transition-state theory on r2SCAN+rVV10 predicts that the reaction [C5H7O2]* + MoCp2H2 → H* + [C5H7O2]MoH(C5H5)2 (MoCp2H2 = bis(cyclopentadienyl)dihydridomolybdenum) at a full inhibitor layer of acetylacetone (enol) (bound by Hacac + NH2* → C5H7O2* + NH3; 3.4 per nm²) on a-Si$_3$N$_4$ with 4.3 NH$_2$/nm² and 4.3 NH/nm² (1.16 nm² cell, gas at 10 Pa) (remark: not checked against measurements; a structure isn't fully relaxed; from a constrained structure, not a true saddle; its edge-sharing tetrahedra may be unusually reactive; one patch of a glass that a learned potential made; the slab has a lower form; with estimated vibrations) has a k$_B$ T² d ln k/dT for the reaction from the adsorbed state at 250 °C of 6.29 eV, a base-10 logarithm of the Arrhenius A factor for reaction from the adsorbed precursor state in s⁻¹ at 250 °C of 11.5, a log10 of the forward rate constant from the adsorbed state (s⁻¹) at 250 °C of -49.1 and a log10 of the probability of reaction per gas-surface collision at 250 °C of -60.7. LAK on r2SCAN geometries predicts that an In atom (with a share of the trapped electrons; neighbours O at 2.14, 2.28, 2.29, 2.37 and 2.50 Å; nearest metal Zn at 2.75 Å; 2.65 Å from the defect) at interstitial H (charge -1; as a hydroxyl; nearest metals Zn at 2.4 Å, Ga at 2.4 Å, Ga at 2.5 Å, In at 2.7 Å and Zn at 2.7 Å) in amorphous InGaZnO$_4$ cooled from the melt at 270 K/ps (remark: such values missed their lab check, which had only other elements; a learned potential made the glass; the structure isn't a minimum in HSE06; it may ionize in a larger cell; metals trap two of the electrons, and in HSE06 such forms are almost never as stable as charge +1) has an indium-115 quadrupolar coupling C_Q of -302 MHz and a η$_Q$ of 0.56. r2SCAN+rVV10 predicts that atomic S adsorbed on bare C54-TiSi2(001) (coverage 0.64 per nm²) (remark: the thin slab distorts; the surface is metastable, as it has a lower form) has a distortion energy of the surface on adsorption of 0.35 eV, an adsorbate-surface interaction energy E$_{int}$ at the adsorbed geometry of -5.87 eV, a non-local van der Waals contribution to the adsorption energy of -0.16 eV, a change in vibrational zero-point energy (ZPE) due to adsorption of 0.04 eV and a harmonic wavenumber of the highest-frequency adsorbate mode of 442 1/cm. ωB97M-V//PBE0-D3(BJ) predicts that gaseous Rh(hfac)3 (hfac: hexafluoroacetylacetonato) has a ground-state spin multiplicity, M = 2S + 1 of 1. transition-state theory on rev-vdW-DF2//r2SCAN+rVV10 predicts that the reaction O-[C3H9Si]* + HfCl4 → O-HfCl3* + [C3H9Si]Cl at a full inhibitor layer of (dimethylamino)trimethylsilane (bound by SiMe3(NMe2) + H* → SiC3H9* + C2H7N; 2.5 per nm²) on disordered RuO$_2$ layer on Ru(0001), with 3.8 OH per nm² (a model of ruthenium's native oxide) (1.57 nm² cell, gas at 10 Pa) (remark: not checked against measurements; its electronic state is in doubt; one patch of a glass that a learned potential made; with estimated vibrations) has a log10 of the net turnover frequency in s⁻¹ at 150 °C, neglecting competing reactions of -28.9, a log10 of the net turnover frequency in s⁻¹ at 250 °C, neglecting competing reactions of -23.8 and a log10 of the net turnover frequency in s⁻¹ at 350 °C, neglecting competing reactions of -20.2. RPBE + dilute-defect thermodynamics gives tetragonal SiZr$_2$ [I4/mcm] (0.2 at.% excess Zr) (remark: the same calculation in r2SCAN missed its lab check on diffusion in compounds) an E$_a$,eff for V_Si-mediated diffusion along [001] at 300 °C (formation + migration) of 1.78 eV, an E$_a$,eff for V_Zr-mediated diffusion along [001] at 300 °C (formation + migration) of 6.09 eV, an E$_a$ = E$_f$ + E$_m$ for diffusion along [001] mediated by Zr antisite-vacancy pairs at 300 °C, effective value of 1.96 eV, a total effective activation energy along c for diffusion by vacancy pairs (divacancies) at 300 °C, formation plus migration of 5.13 eV, an effective activation energy of Si interstitial diffusion along the c axis at 300 °C (formation + migration) of 6.17 eV and an effective activation energy of Zr interstitial diffusion along the c axis at 300 °C (formation + migration) of 5.52 eV. transition-state theory on ωB97M-V//r2SCAN+rVV10 predicts that the reaction OH* + Si(nBu)(OH)3 → C4H11O3Si* + H2O (Si(nBu)(OH)3 = butyltrihydroxysilane) on SiOCH model surface of methylated a-SiO$_2$ (2.8 Si-CH$_3$/nm², 1.4 OH/nm²) (1.45 nm² cell, gas at 10 Pa) (remark: r2SCAN+rVV10 missed its lab check on sticking probabilities; one patch of a glass that a learned potential made; the slab may have a lower form; with estimated vibrations) has a log10 of the net turnover frequency in s⁻¹ at 150 °C, neglecting competing reactions of -7.7, a log10 of the net turnover frequency in s⁻¹ at 250 °C, neglecting competing reactions of -6.9, a log10 of the net turnover frequency in s⁻¹ at 350 °C, neglecting competing reactions of -6.3 and a log10 of the net turnover frequency in s⁻¹ at 450 °C, neglecting competing reactions of -5.8. LDA predicts that Sr-site-substituted SrTiO$_3$ in the perovskite structure (3 Ba per 4 f.u.) (lowest arrangement found, (001) film at -1% biaxial strain, space group P4mm, pseudocubic axes a ≤ b, single domain at 0 K and fixed strain) (remark: the same calculation in r2SCAN+rVV10 missed its lab check; functionals give different space groups; for one orientation of the dopants; the cell is polar, so this may be a frozen ferroelectric's response; r2SCAN+rVV10 missed a lab check of how strain shifts anatase's soft mode; omits the quantum motion that keeps real SrTiO3 non-polar) has a field-induced polarization perpendicular to the film at 1 MV/cm, for the softer field polarity of 4.63 μC/cm² and an electrostatic energy density stored at 1 MV/cm in the dielectrically softer direction along the film normal of 2.45 J/cm³. PBE0-D3(BJ) gives the gas-phase reaction RuCl2 → RuCl + Cl (remark: spin-orbit coupling is treated only roughly) a length of the Ru-Cl bond to the dissociating ligand before dissociation of 2.234 Å, a total Wiberg-Mayer bond order to the leaving ligand of 0.81, a relaxed force constant of the breaking bond of 242 N/m, a net Bader charge on the leaving group in the reactant of -0.53 e and an electronic bond dissociation energy without fragment relaxation of 411 kJ/mol. HSE06//r2SCAN+rVV10 predicts that HCl/a-Al$_2$O$_3$ (coverage 5.4 nm⁻², clean starting surface) (1.11 nm² cell) (remark: a rebuilt layer, which a real surface needn't reach; one patch of a glass that a learned potential made) has an E$_{vac}$(modified) − E$_{vac}$(unmodified), each relative to the potential deep in the slab of 1.38 eV. CCSD(T)//ωB97X-D3(BJ) predicts that the gas-phase ion-pair formation e⁻ + BMeBr → BMe⁺ + Br⁻ + e⁻ (remark: not checked against measurements) has a 0 K thermochemical threshold energy of 8.75 eV. B2GP-PLYP-D3(BJ)//ωB97X-D3(BJ) gives the gas-phase dissociative electron attachment e⁻ + TiMe4 → TiMe3⁻ + CH3 (remark: not checked against measurements; a ground state's spin is unsure) a 0 K thermochemical threshold energy of 2.28 eV. binary-encounter-Bethe (BEB) theory on Hartree-Fock orbitals with an ωB97M-V threshold predicts that gaseous Ta(SiCl3)Cl4 (name: tetrachloro(trichlorosilyl)tantalum) (remark: not checked against measurements; Hartree-Fock's electronic state may differ from DFT's) has a total EI cross section (10 eV) of 0.0543 Å², a total EI cross section (12 eV) of 0.387 Å², a total EI cross section (15 eV) of 2.28 Å², a total EI cross section (20 eV) of 8.78 Å², a total EI cross section (30 eV) of 17.7 Å² and a total EI cross section (50 eV) of 24.9 Å². r²SCAN predicts that the 12 non-hydroxyl O atoms (those within 4 Å of the defect) at interstitial H (charge +1; as a hydroxyl; nearest metals Ga at 2.3 Å, Ga at 2.4 Å, Ga at 2.5 Å, Ga at 2.8 Å and Ga at 3.4 Å) in a-InGaO (In:Ga = 1:5) (remark: not checked against measurements; a learned potential made the glass; includes a lasting rearrangement of the glass; without the cell's charged background, about 0.2 eV higher per unit of positive charge) has an average initial-state O 1s core-level binding energy shift relative to the same atoms in the defect-free structure of 0.07 eV. r²SCAN predicts that an O vacancy with added F near the interface of amorphous HfO2 on amorphous In2O3 (0.6 Å into the amorphous In2O3 from interface 1) (remark: one site in one model; shallow levels aren't counted) has a thermodynamically stable charge state for all Fermi levels in the gap of amorphous In$_2$O$_3$ of 1 e. RPBE + a wind-force scattering model predicts that the migration of a lattice Ti atom into a neighboring V_Ti site in orthorhombic SiTi [Pnma] (3.19 Å jump with fractional vector -0.35, 0.5, 0.26) (remark: the same calculation in r2SCAN missed its lab check; may be far off, as the crystal has few carriers; its sign is often wrong in transition metals) has an electron-wind parameter K = ρZ_wind for I ∥ jump vector, counted negative when the wind drives the atom along the electron flow of -114 μΩ·cm. B2GP-PLYP-D3(BJ)//ωB97X-D3(BJ) predicts that the dipolar dissociation (DD) channel e⁻ + HNCO → O⁻ + [HNC]⁺ + e⁻ (gas phase) (parent molecule: isocyanic acid) (remark: not checked against measurements) has a 0 K thermochemical threshold energy of 16.44 eV. HSE06 ΔSCF on r2SCAN geometries gives an In atom (neighbours O at 2.09, 2.13, 2.14, 2.16, 2.20 and 2.24 Å; nearest metal In at 3.09 Å) in amorphous 1:2:1 indium-gallium-zinc oxide (defect-free, quenched sample 1) (remark: not checked against measurements; a learned potential made the glass) an In 3d XPS binding energy shift vs. the mean over In atoms in the defect-free film of -0.58 eV. PBEsol gives Zn migration by the interstitial mechanism in monoclinic ZrO2 [P21/c] (path: the lowest for long-range travel within one plane, charge +2) (remark: a rival form or path lies close; not checked against measurements) a migration volume (positive if pressure raises the barrier) of 5.8 Å³, a strain derivative of the migration barrier for biaxial strain in the (001) plane (tensile positive) of -123 meV/% and a change in migration barrier per unit tensile strain, uniaxial stress along [100] of 14 meV/%. ωB97M-V/SMD//B3LYP-D4 gives Si–N bond cleavage by aqueous HF$_2$⁻ in the silicon nitride cluster model SiF$_3$-NHSiH$_3$ (3 further explicit waters, etchant at 1 mol/L, associative path) (remark: this method missed its lab check; the vibrations don't confirm a saddle) a ΔG of TS1 for Si-F bond formation at 25 °C with respect to the separate reactants of 23.5 kJ/mol. r2SCAN+rVV10 on rescaled rev-vdW-DF2 geometries gives substitutional O on one Al site 4.0 Å below the Al-terminated Al$_3$Ti(110) surface (O relaxes off the site) (remark: the same calculation in rev-vdW-DF2 missed its lab check on pure metals) an E$_{sub}$ (O from H$_2$O(g) − H$_2$(g), Al to Al(s)) of 0.94 eV. rev-vdW-DF2 predicts that CH$_3$ overlayer on Mo(111) (1.2 nm² cell) has a work function at a coverage of 0.8 per nm² of 4.12 eV, a mean Bader charge per adsorbate at 0.8 per nm² of -0.52 e, a work function at a coverage of 3.3 per nm² of 3.72 eV, a mean Bader charge per adsorbate at 3.3 per nm² of -0.54 e, a work function at a coverage of 5.8 per nm² of 3.67 eV and a mean Bader charge per adsorbate at 5.8 per nm² of -0.52 e. rev-vdW-DF2 gives the band of the Si-H stretch of SiH bonded to three Si (one mode per cell) at the reacting site after the step Si-H* + HfBr4 → Si-HfBr3* + HBr on Si(100)-(2×1), with one H on each dimer atom (1.2 nm² cell) (remark: the product may have lower forms) an average length of the stretching bonds of 1.502 Å. HSE06 predicts that lithium-site indium in ferroelectric LiO$_3$Ta [R3c] (with the pure elements as reservoirs) (remark: not checked against measurements) has a defect formation energy at mid-gap of 1.14 eV, a most stable charge state with the Fermi level at midgap of 2 e and an E$_f$(q = +2, E$_F$ = E$_{VBM}$) of -4.34 eV.